Simulation summary

the gas-phase ion-pair formation e⁻ + Ru(PhEt)(C4H6) → Ru(C4H6)⁻ + PhEt⁺ + e⁻, PhEt: ethylbenzene, ligand: butadiene by PBE0-D3(BJ)//ωB97X-D3(BJ) (remark: not checked against measurements) => thermochemical threshold at 0 K 11.20 eV
ion-pair production in the gas phase (e + Ni(NH₂)₂ → Ni(NH₂)⁺ + NH₂⁻ + e) by ωB97M-V//ωB97X-D3(BJ) (remark: not checked against measurements) => thermochemical threshold at 0 K 10.20 eV
the gas-phase ion-pair formation e⁻ + MoCl2Br3 → MoCl2Br2⁺ + Br⁻ + e⁻ by ωB97M-V//ωB97X-D3(BJ) (remark: not checked against measurements) => thermochemical threshold at 0 K 6.53 eV
gas-phase dissociative ionization e⁻ + LaCl3(NCMe) → LaCl2(NCMe)⁺ + Cl + 2 e⁻, NCMe: acetonitrile by PBE0-D3(BJ)//ωB97X-D3(BJ) (remark: not checked against measurements) => thermochemical threshold at 0 K 10.35 eV